| crystal | symmetry | system | functional | remark | result |
|---|---|---|---|---|---|
| chromium gallium carbide | R-3m | - | DFT-LDA | - | DOS within ~0.2 eV of E_F 1.115 states/eV per atom; mean Fermi speed 2.228 10⁵ m/s; spin polarization around the Fermi energy -3.25 %; largest single-site spin moment (m_max) 0.502 Bohr magnetons |
| Ca3Zn4 | Immm | (010) facet, 8.8 Å thick film | DFT (PBEsol) | - | DOS within ~0.2 eV of E_F 0.867 states/eV per atom |
| Co2GaGe | Fm-3m | - | r2SCAN-L | - | DOS within ~0.2 eV of E_F 0.347 states/eV per atom; mean Fermi speed 5.615 10⁵ m/s; spin polarization around the Fermi energy 33.20 %; largest single-site spin moment (m_max) 0.695 Bohr magnetons |
| MgLa2Ga2 | - | (100) thin film, ~8 Å thick, indexed on the ordered crystal's axes | r2SCAN meta-GGA | - | DOS within ~0.2 eV of E_F 0.871 states/eV per atom |
| BaMgZnGa2 | I-4m2 | - | DFT-LDA | - | DOS within ~0.2 eV of E_F 0.459 states/eV per atom |
| Mg3Ir2PtIn3 | P-62m | (10-10) facet, 19.7 Å thick film | HSE06 hybrid DFT | - | DOS within ~0.2 eV of E_F 0.327 states/eV per atom |
| YbAu3 | Pmmn | (001) facet, 5.2 Å thick film | r2SCAN meta-GGA | doubtful: the cells may differ in a second way, such as a distortion that only some of them made, so their differences needn't come from the stated change | DOS within ~0.2 eV of E_F 0.189 states/eV per atom |
| Sc2RuIr | - | (110) thin film, thickness ≈ 9 Å | DFT (PBEsol) | - | DOS within ~0.2 eV of E_F 0.860 states/eV per atom |
| CrRh2 | - | (001) film, about 11 Å thick, with W for the outermost Cr | TM | - | DOS within ~0.2 eV of E_F 0.901 states/eV per atom |
| BaSr2Cu | R-3m | (11-20) facet, 4.3 Å thick film | DFT (PBEsol) | - | DOS within ~0.2 eV of E_F 1.469 states/eV per atom |
| Co5NiGa6 | - | (010) thin film, ~12 Å thick ({110} of the parent cubic lattice), outermost Co replaced by Rh | r2SCAN meta-GGA | - | DOS within ~0.2 eV of E_F 0.405 states/eV per atom |
| Sc2GaSn3 | - | (001) thin film, ≈8-Å-thick layer with the outermost Sn substituted by Ge, indices in the ordered crystal's lattice basis | DFT (PBEsol) | doubtful | DOS within ~0.2 eV of E_F 0.912 states/eV per atom |